With mBJ, we obtain for K2Fe2AlGaH12 in C2, monoclinic an electron effective mass m* of 1.75 m0. With DFT-PBEsol, we obtain for radium platinum bromide (RaPtBr6) in R-3m, rhombohedral (remark: doubtful) an electron effective mass m* of 0.34 m0. Calculations on cesium copper cadmium sulfide (CsCuCdS2) in Cmme, orthorhombic with DFT (r2SCAN) yield an electron effective mass m* of 0.39 m0. With PBEsol+D3(BJ), we obtain for Ca2SCl2 in R-3m, rhombohedral an electron effective mass m* of 0.84 m0. With mTASK, we obtain for NaSe in P63/mmc an electron effective mass m* of 0.51 m0. With r2SCAN-L, we obtain for ordered Ti0.25Hf0.75Se2 in P2/m, monoclinic (remark: doubtful: the gap is so narrow that the bands may be inverted) an electron effective mass m* of 0.47 m0. With hybrid DFT (HSE06), we obtain for Fr2SbAs2 in C2/m, monoclinic (remark: doubtful) an electron effective mass m* of 0.46 m0. Calculations on Pb2Sn2TeSe3 in Cm with SOGGA11 yield an electron effective mass m* of 0.20 m0. With DFT-PBEsol, we obtain for strontium indium aluminum telluride (SrInAlTe4) in P4/nbm, tetragonal an electron effective mass m* of 0.20 m0. With hybrid DFT (HSE06), we obtain for Zn12Si5GeO24 in P1, triclinic an electron effective mass m* of 0.38 m0. Calculations on AuN2Te in P-1, triclinic with OFR2 yield an electron effective mass m* of 0.77 m0. Calculations on SrTi3O7 in P21/m with DFT-PBEsol yield an electron effective mass m* of 1.59 m0. With hybrid DFT (HSE06), we obtain for a free-standing 2D crystal of MoTe2 (molybdenum(IV) telluride) in P-6m2, hexagonal (1 ML) an electron effective mass m* of 0.46 m0. Calculations on inverse perovskite Sr3GeO in Pnma, orthorhombic with DFT-PBEsol yield an electron effective mass m* of 0.12 m0. Calculations on PbN3Br in Pnma, orthorhombic with r2SCAN+rVV10 yield an electron effective mass m* of 0.58 m0. Calculations on a free-standing 2D crystal of ordered GaTe0.5Se0.5 in C2/m, monoclinic (N = 3 layers) with r2SCAN+rVV10 (remark: doubtful) yield an electron effective mass m* of 0.22 m0. Calculations on Cu2HgSiS3Se in Cm, monoclinic with DFT-PBEsol yield an electron effective mass m* of 0.10 m0. With rVV10, we obtain for thallium gold oxide (TlAu3O6) in C2/m, monoclinic an electron effective mass m* of 1.67 m0. Calculations on barium magnesium yttrium oxide (BaMgY2O5) in Immm, orthorhombic with vdW-DF-cx yield an electron effective mass m* of 0.70 m0. Calculations on CsBrCl2 (cesium bromodichloride) in P6_3/mmc, hexagonal with DFT-PBEsol yield an electron effective mass m* of 1.49 m0. With r2SCAN+rVV10, we obtain for a free-standing 2D crystal of PbO (plumbous oxide) in Pnma, orthorhombic (N = 4 layers) (remark: doubtful) an electron effective mass m* of 0.27 m0. With DFT (r2SCAN), we obtain for CuHg2BS4 in I-4 an electron effective mass m* of 0.10 m0. Calculations on BaAlGaB2O7 in R3, rhombohedral with mTASK yield an electron effective mass m* of 0.68 m0. Calculations on AgBi2S3F in P21/m with r2SCAN+D4 yield an electron effective mass m* of 0.49 m0.